r2SCAN run on near-interfacial V_O in an amorphous Al₂O₃/SiO₂ bilayer, both layers amorphous, 5.2 Å deep in a-Al₂O₃, measured from interface 1 (remark: one site in one model; one charge is only metastable; the glass itself may hold the carrier; includes a wider rearrangement of the stack; the carrier is trapped on other atoms nearby; the same calculation in HSE06 missed its lab check) finished: E(0/-1) − EV, with EV of amorphous Al₂O₃ = 4.61 eV